{"formula": "pristine (110) facet of Ta", "case": "ordered monolayer of the sulfonic acid C12H26O3S (R-SO3H → RSO3* + ½ H2, R = dodecyl), grafting density 3.72 molecules/nm², 2 per simulation cell", "xc": "rev-vdW-DF2", "remark": "this kind of calculation missed its lab check; such tilts were far too large", "average tail tilt angle from the surface normal [deg]": 50}
{"formula": "unpassivated tetragonal W2N(001) slab with the β-Mo2N structure", "case": "ordered monolayer of the thiol C18H38S (R-SH → RS* + ½ H2, R = octadecyl), grafting density 3.64 molecules/nm², 2 per simulation cell", "xc": "rev-vdW-DF2", "remark": "this kind of calculation missed its lab check; such tilts were far too large", "average tail tilt angle from the surface normal [deg]": 52}
{"formula": "clean hexagonal La2O3(0001)", "case": "ordered monolayer of the amine C4H11N (R-NH2 → RNH2*, R = butyl), grafting density 3.74 molecules/nm², 2 per simulation cell", "xc": "rev-vdW-DF2", "remark": "this kind of calculation missed its lab check; such tilts were far too large", "average tail tilt angle from the surface normal [deg]": 71}
{"formula": "clean (100) facet of TiN", "case": "ordered monolayer of the carboxylic acid C13H23F3O2 (R-COOH → RCOO* + ½ H2, R = 12,12,12-trifluorododecyl), grafting density 3.2 molecules/nm², 2 per simulation cell", "xc": "rev-vdW-DF2", "remark": "this kind of calculation missed its lab check; such tilts were far too large", "average tail tilt angle from the surface normal [deg]": 55}